| Compound | Space group | Theory | Formation energy referenced to the R3m phases of In₃Al₂P₅ and In₃Ga₂P₅ [meV per atom] |
|---|---|---|---|
| In3AlGaP5 | Pm | GFN1-xTB (tight binding) | -12.86 |